Computed values

single adatom of Co on Ta(110) with one quarter of its top-layer sites taken by W / r2SCAN+rVV10 (remark: functionals disagree on its spin; the added element's arrangement is assumed) / distance to the nearest Ta atom (at the easiest hop's saddle): 2.42 Å / height above the clean surface's outermost atom (at the easiest hop's saddle): 1.87 Å / Bader charge (at the easiest hop's saddle): -0.39 e / magnitude of its Hirshfeld spin moment (at the easiest hop's saddle): 1.88 μB